First-principles data

PBEsol predicts that monoclinic ordered ZnTe₀.₂₅S₀.₅Se₀.₂₅ in Pm has a hole mass (harmonic mean over directions) of 0.238 m_e, a shear modulus (Hill average) of 29.29 GPa, a Young's modulus (Hill average) of 76.46 GPa, a highest zone-centre vibration of the computed cell of 302.8 cm⁻¹, an energy of mixing from Zn4S3Se and Zn4Te3Se in the Amm2 structure of 40.97 meV/atom and a Poisson's ratio (Hill average) of 0.305.
r2SCAN predicts that CsKGe2I6 in R3m has a hole mass (harmonic mean over directions) of 0.192 m_e.
r2SCAN+rVV10 gives Cd5S2Se2Te in I-4m2 a hole mass (harmonic mean over directions) of 0.280 m_e.
PBE gives cubic ordered AlAs₀.₂₅P₀.₇₅ in P4̄3m a hole mass (harmonic mean over directions) of 0.313 m_e, a shear modulus (Hill average) of 45.24 GPa, a Young's modulus (Hill average) of 113.9 GPa, a highest zone-centre vibration of the computed cell of 414.5 cm⁻¹, an energy of mixing from AlP and AlAs in the F-43m structure of 6.193 meV/atom and a Poisson's ratio (Hill average) of 0.259.
vdW-DF-cx gives orthorhombic HfSn₃Si₂Ge₂O₁₆ in Pmm2 a hole mass (harmonic mean over directions) of 1.442 m_e.
PBE+U predicts that orthorhombic CrMoO₆ in Pmc2₁ (remark: doubtful) has a hole mass (harmonic mean over directions) of 4.375 m_e.
r2SCAN+D3(BJ) predicts that monoclinic ordered Ga₁.₅Al₀.₅NP in Cm has a hole mass (harmonic mean over directions) of 0.458 m_e.
LDA gives ScGaO3 in R32 (remark: doubtful) a hole mass (harmonic mean over directions) of 1.374 m_e.
rVV10 predicts that a sheet of 3R-MoSe2 in R3m (4 layers) has a hole mass (harmonic mean over directions) of 0.954 m_e.
r2SCAN+D3(BJ) gives an atomically thin sheet of gamma-GaSe in R3m (2-layer slab) a hole mass (harmonic mean over directions) of 2.904 m_e.
PBE gives trigonal ordered Mg₀.₂₅Cd₀.₂₅Zn₀.₅O in P3m1 a hole mass (harmonic mean over directions) of 0.666 m_e, a shear modulus (Hill average) of 32.27 GPa, a Young's modulus (Hill average) of 88.54 GPa, an elastic constant C11 of 159.0 GPa and an elastic constant C12 of 90.20 GPa.
PBEsol predicts that YIn2Ga3N6 in P31m (remark: doubtful) has a hole mass (harmonic mean over directions) of 2.086 m_e.
rev-vdW-DF2 gives rhombohedral GeSb₂Se₄ in R3m (remark: doubtful: the gap is so narrow that the bands may be inverted) a hole mass (harmonic mean over directions) of 0.148 m_e.
PBE gives Rb4Al3GaO8 in P-4m2 (remark: doubtful) a hole mass (harmonic mean over directions) of 2.029 m_e.
LDA predicts that rhombohedral ordered AlP₀.₂As₀.₆Sb₀.₂ in R3m (remark: doubtful: the gap is so narrow that the bands may be inverted) has a hole mass (harmonic mean over directions) of 0.276 m_e.
GLLB-SC predicts that cubic MgTe in F4̄3m has a hole mass (harmonic mean over directions) of 0.503 m_e.